First-principles data

- Zn₃GaB₆PO₁₂ [R3m, #160]: r²SCAN root-mean-square displacement of zinc along the c axis at 298 K 0.072 Å, root-mean-square displacement of zinc perpendicular to the c axis at 298 K 0.073 Å, root-mean-square displacement of gallium along the c axis at 298 K 0.063 Å, root-mean-square displacement of gallium perpendicular to the c axis at 298 K 0.064 Å, root-mean-square displacement of boron along the c axis at 298 K 0.060 Å, root-mean-square displacement of boron perpendicular to the c axis at 298 K 0.061 Å
- CaPdIn [Pnma, #62]: r²SCAN rms displacement u_rms of Ca along [100] at T = 298 K 0.107 Å, Ca rms displacement from equilibrium along b, ⟨u_b²⟩^(1/2), at 298 K 0.112 Å, root-mean-square displacement of calcium along the c axis at 298 K 0.107 Å, rms displacement u_rms of Pd along [100] at T = 298 K 0.110 Å, Pd rms displacement from equilibrium along b, ⟨u_b²⟩^(1/2), at 298 K 0.106 Å, root-mean-square displacement of palladium along the c axis at 298 K 0.105 Å
- BaGd₂ZnO₅ [Pnma, #62]: r²SCAN rms displacement u_rms of Zn along [100] at T = 298 K 0.079 Å, Zn rms displacement from equilibrium along b, ⟨u_b²⟩^(1/2), at 298 K 0.078 Å, root-mean-square displacement of zinc along the c axis at 298 K 0.067 Å, rms displacement u_rms of O along [100] at T = 298 K 0.087 Å, O rms displacement from equilibrium along b, ⟨u_b²⟩^(1/2), at 298 K 0.091 Å, root-mean-square displacement of oxygen along the c axis at 298 K 0.090 Å
- C₂H₃O₇PU [P2₁/c, #14]: r²SCAN+rVV10 rms displacement u_rms of C along [100] at T = 298 K 0.132 Å, C rms displacement from equilibrium along b, ⟨u_b²⟩^(1/2), at 298 K 0.111 Å, root-mean-square displacement of carbon along the c axis at 298 K 0.114 Å, rms displacement u_rms of P along [100] at T = 298 K 0.071 Å, P rms displacement from equilibrium along b, ⟨u_b²⟩^(1/2), at 298 K 0.078 Å, root-mean-square displacement of phosphorus along the c axis at 298 K 0.111 Å